Calculated properties

According to hybrid DFT (HSE06), the (101) surface of La2Mn2O3Se2 in I4/mmm (ending in La over O, from the bulk band edges) has a valence band maximum below the vacuum level of 3.55 eV. At the r2SCAN+rVV10 level, the (101) facet of manganese gallium selenide in P-42m (outermost layer a half layer of GaSe2, subsurface Se, from the bulk band edges) shows a valence band maximum below the vacuum level of 5.63 eV. According to hybrid DFT (HSE06), the (001) surface of Gd5Y11O24 in P1 (ending in YO2 over Y2O2, from the bulk band edges) has a valence band maximum below the vacuum level of 5.90 eV. At the DFT (r2SCAN) level, the (110) facet of cubic yttrium oxide in Ia-3 (outermost layer YO3, subsurface 2 Y, 3 O, Y, YO2, O, 2 Y, O, YO2, Y, 3 O, 2 Y, YO3 and YO2, from the bulk band edges) shows a valence band maximum below the vacuum level of 5.13 eV.